{"compound": "CsCl-type CsBr", "space_group": "Pm-3m", "system": "-0.8% biaxial strain in the (110) plane", "method": "DFT (r2SCAN)", "average electron effective mass [mₑ]": 0.32}
{"compound": "C2H7ClN4O4Se", "space_group": "P-1", "method": "rVV10", "remark": "without LO-TO splitting", "highest-frequency Γ mode without LO–TO splitting [cm-1]": 3493}
{"compound": "GeH3Cl", "space_group": "Cmc21", "system": "at 1 GPa", "method": "r2SCAN+D3(BJ)", "calculated energy gap [eV]": 5.11}
{"compound": "AuInSe2", "space_group": "R-3m", "method": "rev-vdW-DF2", "density of states N(E) averaged over approximately EF ± 0.2 eV [states/eV per atom]": 0.140}
{"compound": "CaMoF6", "space_group": "Fm-3m", "method": "PET-OMat-S (machine-learned potential)", "bulk modulus K [GPa]": 56}
{"compound": "BaCu2SiSe4", "space_group": "I222", "system": "-0.8% uniaxial strain along [100]", "method": "hybrid DFT (HSE06)", "longest Ba bond length in the first coordination shell [angstrom]": 3.402, "average transverse strain [%]": 0.280}
{"compound": "CsRbNaYCl6", "space_group": "F-43m", "system": "-1.6% biaxial strain in the (001) plane", "method": "DFT (r2SCAN)", "E_strain [meV atom⁻¹]": 3.373, "mean in-plane stress σ∥ (positive = tensile) [GPa]": -0.950}
{"compound": "Co2Pt", "space_group": "C2/m", "system": "spins ferromagnetic", "method": "DFT (r2SCAN)", "density of states N(E) averaged over approximately EF ± 0.4 eV [states/eV per atom]": 0.896, "spin polarization around the Fermi energy [%]": -69.91, "largest local magnetic moment (spin contribution) [μ_B]": 2.091}
{"compound": "Ga2B2NAs3", "space_group": "Amm2", "method": "AM05", "density of states N(E) averaged over approximately EF ± 0.2 eV [states/eV per atom]": 0.116}
{"compound": "HfSn2", "space_group": "Cmcm", "method": "MS2", "density of states N(E) averaged over approximately EF ± 0.2 eV [states/eV per atom]": 0.350}
{"compound": "Hf4InC2Sb", "space_group": "P-6m2", "method": "hybrid DFT (HSE06)", "calculated energy gap [eV]": 0.00}
{"compound": "Rn", "space_group": "Im-3m", "system": "at 1.5 GPa", "method": "LDA+SOC", "volume per atom [Å3/atom]": 48.4}
{"compound": "LuSc3In2F14", "space_group": "Imm2", "method": "HSE06+BSE", "reflectivity at 589 nm [%]": 8.020, "n at 589 nm": 1.790}
{"compound": "Co8Fe4AlSi3", "space_group": "Pm-3m", "system": "+1.5% biaxial strain in the (001) plane", "method": "DFT (PBEsol)", "crystallographic density Dx [g cm⁻³]": 7.663, "average nearest-neighbour interatomic distance [angstrom]": 2.405, "distance from iron to the closest atom in its first coordination shell [angstrom]": 2.388, "longest Fe bond length in the first coordination shell [angstrom]": 2.436, "strain along the (001) plane normal [%]": -1.662}
{"compound": "Cu2In2SnSb", "space_group": "R3m", "method": "DFT (PBEsol)", "remark": "doubtful", "density of states N(E) averaged over approximately EF ± 0.2 eV [states/eV per atom]": 0.329}
{"compound": "MgTaCo4Ga2", "space_group": "P4/mmm", "method": "OFR2", "density of states N(E) averaged over approximately EF ± 0.2 eV [states/eV per atom]": 0.514, "spin polarization around the Fermi energy [%]": 65.49, "largest local magnetic moment (spin contribution) [μ_B]": 0.420}